Calculated properties

According to r2SCANh+SOC, Sr3AsSb [Pmmn] has a computed band gap of 1.57 eV.
At the DFT-HSE06 level, NaSrBi [F-43m] shows a computed band gap of 1.40 eV.
At the DFT-HSE06 level, AuCu$_{2}$Sn [Amm2] shows a computed band gap of 0.00 eV.
At the DFT-HSE06 level, vanadium phosphide [Pnma] shows a computed band gap of 0.00 eV.